Calculated properties

amorphous In-Ga-Zn oxide (In:Ga:Zn = 1:1:4), O atom (bonded to 4 Zn; 2.74 Å from the defect) at an O vacancy with one H 2.9 Å away (charge -1; as H on metal; the missing O was bonded to 4 Zn; the metals nearest to the vacant site are Zn at 1.1 Å, Zn at 1.6 Å, Zn at 2.2 Å, Zn at 3.2 Å and Zn at 3.3 Å) | r2SCAN meta-GGA (remark: not checked against measurements; a learned potential made the glass; metals trap two of the electrons, and in HSE06 such forms are almost never as stable as charge +1; includes a lasting rearrangement of the glass; without the cell's charged background, about 0.2 eV higher per unit of positive charge; with the core hole its sign may differ) | initial-state O 1s core-level binding energy shift relative to the O average in the defect-free film: -0.17 eV | initial-state ΔBE(O 1s) vs. the same atom without the defect: 0.04 eV
β-Ga2O3 (C2/m) with Bi on 8.33% of the Ga sites (3.2×10²¹ cm⁻³), periodic array of neutral dopants, site beside 6 O, at the undoped r2SCAN lattice, no spin-orbit coupling | TASK on r2SCAN geometries (remark: not checked against measurements) | calculated Ē(Bi s, gap) − EV: 1.42 eV | calculated bismuth s gap-level bottom, from the VBM: 1.11 eV | calculated top of the in-gap Bi s band above the valence band maximum: 1.56 eV | Bi s gap-state filling: 100 % | share on Bi of the Bi s level in the gap: 27 %
thermal ALD of HfSi on Si-terminated HfSi(210) (axes b < c < a) from Hf(N(CH3)2)3Cp, then SiH4, then H2, doses: 10 Pa for 2 s then 100 Pa for 10 s then 100 Pa for 10 s, with 5 s purges | a mean-field microkinetic model on optB88-vdW//rev-vdW-DF2 (worse than guessing on published processes) (remark: this model missed its lab check; the model has no sink for the precursor's carbon, so any that stays limits growth; no growth of HfSi, with solid Si3N4 favoured; that may be false, as this functional puts deposition too far uphill) | net growth per cycle (GPC) of Hf at 300 °C: 0.00 atoms/nm² | net growth per cycle (GPC) of Si at 300 °C: 0.00 atoms/nm²
unsaturated bond on Si coordinated by two Si atoms and one O atom close to where the HfO2/SiO2 film meets the Si(001) surface (model 2), 0.5 Å into the Si from interface 1, the upper (001) face of Si against SiO2, total charge 0, reaction: Si• + HF → Si-F + H | LC-ωPBE (remark: one path at one site in one model; the released atom ends up bonded, not free; an end point may not be fully relaxed; not checked against measurements) | activation energy of the reverse reaction: 3.42 eV
reaction CH3C(O)CHCCCH* + O* → CH2C(O)CHCCCH* + OH* on the Rh(100) surface | rev-vdW-DF2 (remark: this method missed its lab check) | ETS − EIS, with the reactants adsorbed separately as the initial state: 0.84 eV
In2O3 in the amorphous state, O atom (bonded to 3 In; 3.33 Å from the defect) at interstitial H (charge -1; as H on metal; nearest metals In at 1.9 Å, In at 2.8 Å, In at 2.8 Å, In at 3.1 Å and In at 3.5 Å) | HSE06 on r2SCAN geometries (remark: such values missed their lab check; a learned potential made the glass; usually not the lowest form at this charge) | ¹⁷O QCC (C_Q): 4.49 MHz
the gas-phase reaction AlMeCl2(NH2Me) → AlMeCl2 + MeNH2 | ωB97M-V//PBE0-D3(BJ) (remark: this method missed its lab check) | reaction Gibbs energy, ΔrG, at T = 700 K and p = 1 bar: 31 kJ mol⁻¹
Zr (zirconium) (P63/mmc), vacancy-mediated migration of Fe, on Zr's site, paired with a vacancy of Zr | r2SCAN meta-GGA | Fe magnetic moment in the lowest-energy configuration: 3.11 Bohr magnetons | ΔV_rel (ground state): -21.3 Å³ | closest Fe-Zr contact in the lowest-energy structure: 3.06 angstrom
(0001) surface of β-Si3N4 bearing 6.0 NH2 and 6.0 NH per square nanometer, band of the N-H stretch of NH bonded to two Si (one mode per cell) at the reacting site after the step N-H* + Hf(OMe)4 → N-Hf(OMe)3* + MeOH, 1.5 nm² cell | DFT (PBEsol) (remark: not checked against measurements; the product may have lower forms; rough, from few k-points) | integrated IR absorption intensity per cell, summed over both in-plane polarisations: 35 km/mol
gaseous BiF4, name: bismuth tetrafluoride | binary-encounter-Bethe (BEB) theory on G0W0 levels//ωB97X-D3(BJ) (remark: not checked against measurements) | total ionisation cross section σ_ion for 100 eV electrons: 8.45 Å² | total ionisation cross section σ_ion for 200 eV electrons: 7.62 Å² | total ionisation cross section σ_ion for 500 eV electrons: 4.97 Å² | total ionisation cross section σ_ion for 1000 eV electrons: 3.15 Å²
transition state for the gas-phase ligand-exchange reaction MoBr4 + Al(CH3)3 → Mo(CH3)Br3 + Al(CH3)2Br, triplet path, step 2 of 2 | ωB97X-V | absolute value of the imaginary frequency: 58 cm-1 | bond length d_Mo–Al of the additional bond between the two reacting species: 2.92 angstrom | Mayer bond order of the additional Mo–Al bond between the two reactants: 0.14 | Hirshfeld fragment charge (first reactant): -0.09 e | net spin population (α − β) on the first reactant moiety: 1.96
adsorbate-free GaAs(110), etch step COF2(g) → COF (on 1 As) + F (on 1 Ga) (COF2 breaking its C-F bond), 1.35 nm² cell | HSE06-D3(BJ)//r2SCAN+rVV10 (remark: not checked against measurements; the path starts from an adduct; the saddle covers only a later part of the step; the saddle covers only part of the step) | activation energy of the reverse reaction: 0.76 eV
a-InGaZnO (In:Ga:Zn = 3:2:1), O atom (bonded to 1 In, 1 Ga and 2 Zn at 1.90 to 2.18 Å), defect-free, quenched sample 7 | r2SCAN meta-GGA (remark: such values missed their lab check; a learned potential made the glass) | ¹⁷O QCC (C_Q): 1.58 MHz | ηQ: 0.69
bare Ta(110), C atom (in C4F2; bonded to 2 C, and to 3 Ta of the surface) of reacted hexafluorobutadiene (split into 4 × F (on Ta) and C4F2 (on Ta)), coverage 0.81 per nm² | RPBE ΔSCF on r2SCAN+rVV10 geometries (remark: its lab check passed, but had no case like this; other products may be lower) | C 1s binding energy (referenced to the Fermi level, calibrated to one measured line): 283.81 eV
S substitution for Al at the coincidence-lattice interface between IrAl(110) and O-terminated α-quartz SiO2(0001), substituting on the most compressed Al site, one solute atom per 1.27 nm², matched at 10:6 surface cells, rotated by 0°, SiO2 strained by 1.4% and -0.6% | r2SCAN meta-GGA (remark: not checked against measurements; an idealized interface, with no sites tried inside the SiO2; the partner has distorted; the host has moments that may be an artifact) | segregation energy E_seg (zero: solute substituting in bulk IrAl, negative: bound): -0.92 eV
S adsorbed on clean Al(100), coverage 18.9 nm⁻², 1.27 nm² cell | r2SCAN+rVV10 (remark: a rebuilt layer, which a real surface needn't reach; from a provisional projection) | arithmetic mean of the S-Al ICOHP over added S atoms bonded to 3 Al: -4.91 eV | ICOBI_avg (S–Al) for added S with 3 S–Al bonds: 0.67